Calculated properties

Calculations on the band of the wag of CH2 bonded to C and N (2 modes per cell) at the reacting site after the step O-H* + SiMe3(NC4H8) → O-SiMe2(NC4H8)* + CH4 on OH-terminated α-cristobalite SiO2(101) with 4.9 single Si-OH groups per nm² (1.6 nm² cell) with r²SCAN+rVV10 (remark: not checked against measurements; the product may have lower forms) yield a per-cell infrared absorption intensity for light polarized normal to the surface of 2.2 km/mol.